{"compound": "CsCrP₂S₇", "space_group": "C2", "method": "r²SCAN+rVV10", "net magnetic moment μ [μB per atom]": 0.27}
{"compound": "KSeO4", "space_group": "P-1", "method": "DFT (r2SCAN)", "formation enthalpy [eV/atom]": -1.05}
{"compound": "Co₂NiSi₂", "space_group": "P3m1", "method": "MACE-MPA-0 (machine-learned potential)", "minimum optical phonon frequency ω_min at the Γ point (imaginary modes negative) [cm-1]": 87.18}
{"compound": "ScTlF₆", "space_group": "R3̄", "method": "PET-MAD-S 1.6 (machine-learned potential)", "cell volume per atom [Å^3/atom]": 15.3}